Computed values

PBEsol ΔSCF on r2SCAN+rVV10 geometries gives a surface O atom (bonded to 2 Hf, and to W of the adsorbate; 0.2 Å below the adsorbate-free surface's top heavy atom) beside reacted WF6 (split into F5H2NW (with NH2 from the slab, on Hf and O) and F (on Hf)) on aminated monoclinic HfO2(001) (bridging NH2: 3.8 nm⁻², bridging OH: 3.8 nm⁻²) (surface coverage 0.95 nm⁻²) (remark: its lab check passed, but had no case like this; the surface is metastable, as it has a lower form; other products may be lower) an O 1s binding energy (referenced to the vacuum level of the adsorbate-free surface, calibrated to one measured line) of 535.24 eV and a XPS chemical shift of O 1s from the substrate component of 0.43 eV.
HSE06 ΔSCF on r2SCAN+rVV10 geometries predicts that a surface O atom (bonded to H and Si, and to Si of the adsorbate; 3.3 Å below the adsorbate-free surface's top heavy atom) beside intact adsorbed SiH2 on low-cristobalite SiO2 (101) facet carrying trimethylsilyloxy groups at 2.4/nm² and OH at 2.4/nm² (surface coverage 0.61 nm⁻²) (remark: its lab check passed, but had no case like this; one of several forms of this termination; at best metastable, as a reacted form is lower) has an O 1s binding energy (referenced to the vacuum level of the adsorbate-free surface, calibrated to one measured line) of 539.17 eV and a XPS chemical shift of O 1s from the substrate component of 1.94 eV.